DFT results

We ran ωB97M-V/SMD//B3LYP-D4 with no outer waters on aqueous [CrF(H2O)5]⁺ (octahedral, quintet) and found that its Cr–F Wiberg bond index is 0.41, its smallest WBI between Cr and a coordinated water molecule is 0.10 and its maximum Cr–OH₂ Wiberg bond index is 0.23. When aqueous [CrO2F2] (tetrahedral, singlet) is calculated with ωB97M-V/SMD//B3LYP-D4 with no outer waters, the Cr–F Wiberg bond index is 0.69 and the Cr–oxo Wiberg bond index is 1.92.